Simulation summary

GeInSbTe4 (Cm); r2SCAN+rVV10; density of states N(E) averaged over approximately EF ± 0.4 eV: 0.227 states/eV per atom
Ba3CaGe2O9 (P-3m1); BEEF-vdW; density of states N(E) averaged over approximately EF ± 0.4 eV: 0.737 states/eV per atom
Ti2AlO5 (Cmcm); HSE06; density of states N(E) averaged over approximately EF ± 0.4 eV: 0.154 states/eV per atom
Ta6CrOsRu4 (Immm), at 1.5 GPa; r2SCAN; density of states N(E) averaged over approximately EF ± 0.4 eV: 0.819 states/eV per atom
Fe13Ir3 (P4/mmm); HSE06; density of states N(E) averaged over approximately EF ± 0.4 eV: 0.382 states/eV per atom; spin polarisation in the vicinity of the Fermi level: -47.21 %; largest atomic spin magnetic moment: 3.214 μ_B
HfNb2Pd15Si3 (Cmmm); r2SCAN; density of states N(E) averaged over approximately EF ± 0.4 eV: 0.592 states/eV per atom
TiTa2NbS8 (P2/m), +1.8% shear strain between [100] and [001]; r2SCAN+D3(BJ); density of states N(E) averaged over approximately EF ± 0.4 eV: 0.471 states/eV per atom; strain energy Es: 0.344 meV/atom; shear stress τ: 0.303 GPa
CoPtSe4 (P2/m); r2SCAN; density of states N(E) averaged over approximately EF ± 0.4 eV: 0.349 states/eV per atom
Ba6FeCoC8 (P-1); PBEsol; density of states N(E) averaged over approximately EF ± 0.4 eV: 0.475 states/eV per atom; spin polarisation in the vicinity of the Fermi level: -26.39 %; largest atomic spin magnetic moment: 1.293 μ_B
La3Zr3Pd8 (R3), on the lattice of La3Y3Pd8; r2SCAN; density of states N(E) averaged over approximately EF ± 0.4 eV: 0.661 states/eV per atom
CaPd6Bi (Cmmm), Cmmm order; PBEsol; density of states N(E) averaged over approximately EF ± 0.4 eV: 0.531 states/eV per atom; relative energy vs. P4/mmm ordering: -8.058 meV/atom
spinel MgTi2O4, -2.4% biaxial strain in the (111) plane; r2SCAN; density of states N(E) averaged over approximately EF ± 0.4 eV: 0.577 states/eV per atom; strain energy Es: 11.18 meV/atom; average in-plane normal stress (+ tensile, − compressive): -6.754 GPa